DFT results

Q: What does PBEsol give for RbRuO₃ [#14] (lattice fixed to that of KRuO₃) (remark: doubtful)?
A: The maximum spin magnetic moment on a single atom is 0.462 Bohr magnetons.

Task: estimate the HSE06 result for Hf₂TlC [#194] (+3% [0001] uniaxial strain, lateral dimensions fixed).
Answer: mean density of states in a window of roughly ±0.2 eV centred on E_F 0.167 states/eV per atom

Task: estimate the vdW-DF result for Mn4Fe3Ni [Fmmm].
Answer: mean density of states in a window of roughly ±0.2 eV centred on E_F 1.572 states/eV per atom, spin polarisation in the vicinity of the Fermi level 26.31 % and maximum spin magnetic moment on a single atom 2.216 Bohr magnetons

Q: What does BEEF-vdW give for MgPb₃S₄ [#166]?
A: The conduction-band effective mass is 0.29 mₑ.

Q: What does PBEsol+DMFT give for Y₅ScFe₂O₂ [#38] (lattice fixed to that of Y₅ScGa₂O₂)?
A: The max. long-lived d moment (PM state) is 1.174 Bohr magnetons, the largest instantaneous d-electron local moment is 2.093 Bohr magnetons and the mass enhancement m*/m is 1.525.

Q: What does r²SCAN+rVV10 give for Hf₄TiSSe₉ [#156]?
A: The incompressibility is 36 GPa.

Task: estimate the LDA result for beta-Mo₂N.
Answer: mean density of states in a window of roughly ±0.2 eV centred on E_F 0.674 states/eV per atom

Task: estimate the r2SCAN result for LaTiAl2O6 [P4/mmm] (on the lattice of LaYAl2O6).
Answer: avg. NN distance r_NN 1.998 angstrom and avg. NN distance at the Ti site (12 neighbors) 2.592 angstrom